Within DFT-r2SCAN, S migration by the vacancy mechanism in ZrSiO4 (I41/amd) (path: the lowest for long-range travel, on O's site, paired with a vacancy of O, charge +2) (remark: not checked against measurements) is found to have a migration energy of 2.50 eV, a migration volume (positive if pressure raises the barrier) of 4.6 Å^3, a slope of migration energy vs. tensile biaxial strain in the (001) plane of -11 meV/%, a smallest signed change in migration barrier per unit tensile strain over all orientations, uniaxial stress along [100] of -146 meV/% and a maximum strain derivative of the migration barrier over orientations, uniaxial stress along [100] (tensile strain positive) of 135 meV/%.
Within RPBE on r²SCAN geometries, Na migration by the vacancy mechanism in TaC (Fm-3m) (on Ta's site, paired with a vacancy of Ta) (remark: not checked against measurements; activation energies built on it missed their lab check) is found to have a barrier to long-range 3D migration of 5.14 eV and a peak energy of the highest impurity–vacancy exchange step, measured from the most strongly bound impurity–vacancy pair of 3.00 eV.
Within PBEsol on r²SCAN geometries, platinum diffusion by exchange with a vacancy in zirconium diboride (P6/mmm) (on the Zr sublattice, in a pair with one Zr vacancy) (remark: not checked against measurements; an upper bound; activation energies built on it missed their lab check) is found to have an activation energy for migration within the (001) plane of 4.66 eV and a peak energy of the highest impurity–vacancy exchange step, measured from the most strongly bound impurity–vacancy pair of 1.33 eV.
Bi migration by the vacancy mechanism in Ti2CN (I41/amd) (an ordered alloy, on Ti's site, paired with a vacancy of Ti) was studied in PBEsol on r²SCAN geometries (remark: not checked against measurements; activation energies built on it missed their lab check), where its barrier to long-range 3D migration equals 4.36 eV.
Within DFT-r2SCAN, beryllium diffusing interstitially in TiTaN2 (I41/amd) (chemically ordered alloy) (remark: not checked against measurements) is found to have a migration energy along [100] of 1.78 eV, a barrier to long-range 3D migration of 1.81 eV and a solution energy at the highest saddle point, relative to bulk Be of 5.41 eV.
Mn migration by the vacancy mechanism in ScAl (Pm-3m) (on Al's site, paired with a vacancy of Al) was studied in optB86b-vdW on r²SCAN geometries (remark: not checked against measurements; the whole cell distorts, so it may depend on the cell's size; an upper bound; activation energies built on it missed their lab check), where its barrier to long-range 3D migration equals 2.62 eV and its peak energy of the highest impurity–vacancy exchange step, measured from the most strongly bound impurity–vacancy pair equals 1.72 eV.
Within DFT-r2SCAN, beryllium diffusion by exchange with a vacancy in Mo3Al (Pm-3n) (begun from Be on an Mo site and an Mo vacancy, lowest pair configuration with Be relocated to an Al site) (remark: not checked against measurements; an upper bound; activation energies built on it missed their lab check) is found to have a barrier to long-range 3D migration of 2.77 eV and a peak energy of the highest impurity–vacancy exchange step, measured from the most strongly bound impurity–vacancy pair of 2.14 eV.
Magnesium diffusion by exchange with a vacancy in Ni2Al3 (P-3m1) (on the Al sublattice, in a pair with one Al vacancy) was studied in optB86b-vdW on r²SCAN geometries (remark: not checked against measurements; an upper bound; activation energies built on it missed their lab check), where its activation energy for migration within the (001) plane equals 0.89 eV, its E_m (3D), upper bound equals 1.23 eV and its peak energy of the highest impurity–vacancy exchange step, measured from the most strongly bound impurity–vacancy pair equals 0.28 eV.